According to PBEsol on HSE06 geometries, a platinum-on-gallium substitution in zinc-blende GaAs (charge -2, spin 1/2, about Cs symmetry, nucleus: As with 3 Ga at 2.40 to 2.43 Å and 1 Pt at 2.41 Å, 2.41 Å from the atom with the most spin, mean of 2 alike) (remark: the isotropic part lacks core polarization; in a test radical the isotropic part was over 25% off the all-electron value) has a ⁷⁵As isotropic hfcc of 34.9 MHz and a ⁷⁵As dipolar hyperfine coupling A_dip (A∥ = A_iso + 2A_dip) of 13.3 MHz.